Simulation summary

Calculations on the SnRhSm (11-21) surface [P-62m] with learned potential, on a structure that it relaxed and DFT didn't yield an adsorption energy of H by a learned potential, on a structure that it relaxed and DFT didn't of -0.50 eV.